C2/m Ni3Sn4(001) on P4/mmm Sr2Nb5O9(001) | r²SCAN+rVV10 | work of separation W_sep 1.19 J/m^2 | shortest nearest-neighbour distance across the interface 2.07 Å | Φ(Ni3Sn4) − Φ(Sr2Nb5O9) 1.43 eV
film of Ag2BaS2(0001) on InP(111)A, coincidence cell 2 | r²SCAN+rVV10 | work of separation W_sep 1.01 J/m^2 | shortest nearest-neighbour distance across the interface 2.53 Å | interface dipole (ID) 0.124 eV
film of NdPt2(111) on Cu(111), coincidence cell 4 | r²SCAN+rVV10 | work of separation W_sep 2.96 J/m^2 | shortest nearest-neighbour distance across the interface 2.44 Å | Φ(NdPt2) − Φ(Cu) -0.793 eV
film of CaMoO4(001) on Si(110), coincidence cell 3 | r²SCAN+rVV10 | work of separation W_sep 1.25 J/m^2 | shortest nearest-neighbour distance across the interface 1.70 Å | interface dipole (ID) -0.784 eV
film of In(101) on TiAl(110), coincidence cell 4 | r²SCAN+rVV10 | work of separation W_sep 1.99 J/m^2 | shortest nearest-neighbour distance across the interface 2.85 Å | Φ(In) − Φ(TiAl) -0.177 eV
P63/mmc Hf2S(10-12) on P63/mmc TiSe(10-10) | r²SCAN+rVV10 | work of separation W_sep 2.55 J/m^2 | shortest nearest-neighbour distance across the interface 2.54 Å | Φ(Hf2S) − Φ(TiSe) -0.0413 eV
CuAu(101)/Sc2O3(110) | r²SCAN+rVV10 (remark: this method failed a lab check: a work of adhesion's change between two substrates) | work of separation W_sep 1.10 J/m^2 | work of adhesion (limited to the metal's work of cohesion) 1.10 J/m^2 | wetting angle 102 °
film of Ti2Se(010) on Cu(111), coincidence cell 2 | r²SCAN+rVV10 | work of separation W_sep 2.61 J/m^2 | shortest nearest-neighbour distance across the interface 2.34 Å | Φ(Ti2Se) − Φ(Cu) -1.16 eV
film of ZrSi2(021) on CsGeI3(11-20) | r²SCAN+rVV10 (remark: this method failed a lab check: work of separation) | work of separation W_sep 0.321 J/m^2
P4/nmm SnO(001) on F-43m ZnTe(100) | r²SCAN+rVV10 | work of separation W_sep 0.250 J/m^2 | shortest nearest-neighbour distance across the interface 2.82 Å | interface dipole (ID) -0.961 eV
film of InGaO3(10-12) on Ag3PS4(100) | r²SCAN+rVV10 | work of separation W_sep 0.798 J/m^2 | shortest nearest-neighbour distance across the interface 2.08 Å | interface dipole (ID) 0.725 eV
P-3m1 NiTe2(0001) on Pm-3m Pd3Sn(111) | r²SCAN+rVV10 | work of separation W_sep 1.45 J/m^2 | shortest nearest-neighbour distance across the interface 2.66 Å | Φ(NiTe2) − Φ(Pd3Sn) -0.0647 eV
film of Na(110) on LaPb3(111) | r²SCAN+rVV10 | work of separation W_sep 0.790 J/m^2 | shortest nearest-neighbour distance across the interface 3.11 Å | Φ(Na) − Φ(LaPb3) -0.738 eV
film of Ir2P(110) on bcc W(110) | r²SCAN+rVV10 | work of separation W_sep 5.24 J/m^2 | shortest nearest-neighbour distance across the interface 2.59 Å | Φ(Ir2P) − Φ(W) 0.154 eV
film of Zr3O(10-11) on HgF2(100) | r²SCAN+rVV10 (remark: this method failed a lab check: work of separation) | work of separation W_sep 6.24 J/m^2
I41/amd ZrSiO4(100) on F-43m InAs(110) | r²SCAN+rVV10 | work of separation W_sep 0.882 J/m^2 | shortest nearest-neighbour distance across the interface 2.19 Å | interface dipole (ID) 0.145 eV